Calculated properties

* ordered W$_{0.5}$Mo$_{0.5}$ (#65), -1.5% biaxial strain parallel to (001): DFT (PBEsol) theoretical band gap 0.0 eV
* hexagonal zinc monoselenide, -2% biaxial strain parallel to (0001): DFT (PBEsol) theoretical band gap 1.1 eV; vs experiment: unstrained ZnSe (wurtzite, P63mc): band gap = 2.83 eV (300 K, direct)
* Co1 Fe2 Ni2 Pt3 (#25): DFT (PBEsol) theoretical band gap 0.0 eV
* SnGeO4 (Cmmm): HSE06@PBE theoretical band gap 2.4 eV